Simulation summary

HISS run on Si dangling-bond defect backed by Ge, O and Si, one each, near the interface of HfO2/SiO2 on Si0.5Ge0.5(001) strained to Si, 0.4 Å into the Si0.5Ge0.5 from interface 4, the lower (001) face of Si0.5Ge0.5 against SiO2, total charge 0, reaction: among the atoms of Si• + HF, a step that breaks Hf-F and forms Si-F (remark: one path at one site in one model; a more direct path may be much lower; not checked against measurements) finished: ETS − E(DB⁰) − E(HF, gas) = -0.19 eV